Simulation summary

RuIr (No. 187) was studied in PET-OMat-S (machine-learned potential), where its atomic volume equals 14.1 Å^3/atom.

The (10-10) surface plane of Be2GaTi3 (No. 164) (slab thickness = 14.6 Å) was studied in r2SCAN, where its WF equals 3.54 eV.

Within PBEsol, the (10-10) surface plane of iron palladium (FePd) (No. 166) (slab thickness = 3.9 Å) is found to have a magnetization M of 1.72 μB/atom.

Within WC, orthorhombic TaNi3 is found to have a calculated band gap of 0.00 eV.

Within r2SCAN, a neutral indium vacancy in In2PN (No. 115) (32-atom supercell) is found to have a total spin magnetic moment of the cell of 0.905 Bohr magnetons and a largest local magnetic moment (spin contribution) of 0.241 Bohr magnetons.

Within HSE06, the (11-20) surface plane of Mg2AsCl (No. 160) (slab thickness = 4.4 Å) is found to have a calculated band gap of 2.38 eV.

Within HSE03, a nanosheet of PbTiCl6 (No. 146) (2L) (remark: doubtful: the cells may differ in a second way, such as a distortion that only some of them made, so their differences needn't come from the stated change) is found to have a CBM depth below vacuum of 5.48 eV.

Within PBE0@PBE, aluminum tantalate (AlTaO4) (No. 13) is found to have a calculated widest band gap in the vicinity of the Fermi level of 6.230 eV and a calculated energy separation between the highest filled and lowest empty states of 6.230 eV.

The (11-20) surface plane of titanium monoxide (TiO) (No. 187) (slab thickness = 5.6 Å) was studied in MACE-MPA-0 (machine-learned potential), where its surface energy σ equals 1.43 J/m2.

NbWMo2Ge4Si4 (No. 1) was studied in PBE, where its average DOS within approximately ±0.4 eV of the Fermi level equals 0.276 states/eV per atom and its mixing energy relative to WMoGe2Si2 and NbMoGe2Si2 in the Cm structure equals -1.359 meV/atom.

Within SevenNet-l3i5 (machine-learned potential), TaNbW2O8 (No. 35) (remark: doubtful: it relaxed to a cell whose proportions differ from the given one's by over 8%) is found to have an atomic volume of 12.6 Å^3/atom.

HfSSe (No. 10) was studied in HSE06@PBE, where its calculated smallest direct gap equals 1.619 eV.